First-principles data

[GGA-PBE] KScSTe (11-20) surface (space group #160), 8.1 Å thick film: ionization potential (IP) = 4.43 eV
[GGA-PBEsol] YScInN3 (110) surface (space group #107), 7.0 Å thick film: ionization potential (IP) = 3.75 eV
[PBE0@PBE] GeSiO4 (space group Cmmm), (010) surface, 9.2 Å film: theoretical band-gap energy = 4.69 eV
[PET-OMat-S (machine-learned potential)] Ag2CuSn (space group #31): formation enthalpy = 0.04 eV/atom
[LDA] NbW3S4Se4 (space group #6) (remark: doubtful): electronic density of states near the Fermi level (within about 0.4 eV) = 0.252 states/eV per atom
[r²SCAN] SnMgO2 (space group #11) (remark: doubtful: it includes the strain energy of another functional's geometry): formation enthalpy = -2.03 eV/atom
[r²SCAN+rVV10] Ge2BiSbTe5 (space group R3m), Sc substituting for Bi, 1 in 4: a = 4.217 Å, c = 54.12 Å, mean distance between the dopant and its 6 nearest neighbours = 2.964 Å, change in cell volume per atom = -0.695 %
[PBE+D3(BJ)] BiSb3Se4Te2 (space group #6), nanosheet, N = 2 layers: direction-averaged hole mass mh (harmonic mean) = 0.276 mₑ
[r²SCAN] Ag3Cd (space group #194), neutral Ag-on-Cd antisite, cell size N_atoms = 24: average outward displacement of the defect's nearest neighbors = -0.015 Å, maximum host-atom displacement = 0.016 Å
[GGA-PBEsol] hexagonal YSi2, neutral Y vacancy, cell size N_atoms = 24: electronic density of states near the Fermi level (within about 0.4 eV) = 0.515 states/eV per atom
[HSE06@PBE] Al3P2As (010) surface (space group #44), 17.6 Å thick film: theoretical band-gap energy = 1.64 eV
[AM05] SrPtSi (001) surface (space group #198), 13.1 Å thick film: workfunction = 2.86 eV
[GGA-PBEsol] AlGaO3 (space group #155): cell volume per atom = 9.2 Å³/atom
[PET-MAD-S 1.6 (machine-learned potential)] LiMg7 (space group #229): mixing energy relative to Li and Mg in the Im-3m structure = -20.76 meV per atom, ν_VRH = 0.283
[r²SCAN+D3(BJ)] Sn3GeS6Se2 (space group P1): mixing energy relative to Sn2S3Se and Ge2S3Se in the C2 structure = 0.444 meV per atom
[PET-OMAD-S (machine-learned potential)] InGa2P3 (space group I-4m2): cell volume per atom = 21.8 Å³/atom
[r²SCAN+rVV10] Al13Os4 (space group #2): electronic density of states near the Fermi level (within about 0.4 eV) = 0.233 states/eV per atom
[HSE06@PBE] defect chalcopyrite ZnGa2S4, substitutional Sb impurity at the Zn site, 1 in every 5 substituted: theoretical max. energy gap near EF = 1.392 eV, theoretical electronic gap between occupied and empty levels = 0.914 eV, total magnetic moment per cell = 1 Bohr magnetons, largest atomic spin magnetic moment = 0.217 Bohr magnetons
[GGA-PBE] BaHfN2 (11-20) surface (space group #160), 9.1 Å thick film: ionization potential (IP) = 2.85 eV
[PBE0@PBE] baddeleyite (ZrO2), (001) surface plane, 7.8 Å thick film: theoretical band-gap energy = 6.56 eV; vs lab value: bulk ZrO2 (monoclinic, P21/c): band gap = 5.83 eV (direct)
[GGA-PBEsol] LiAuSn, film with its surfaces parallel to the (10-10) planes, ~8 Å thick: theoretical band-gap energy = 0.00 eV
[GGA-PBEsol] PdNiGeSi (001) surface (space group #4), 11.1 Å thick film: γ_surf = 1.14 J m⁻²
[LDA] TiO, film with its surfaces parallel to the (10-11) planes, about 7 Å thick, with selenium in place of the outermost oxygen: workfunction = 4.55 eV
[LDA] SnCSi6 (space group P-42m), Sb substituting for Si (next to 1 C), 1 in 24: electronic density of states near the Fermi level (within about 0.4 eV) = 0.226 states/eV per atom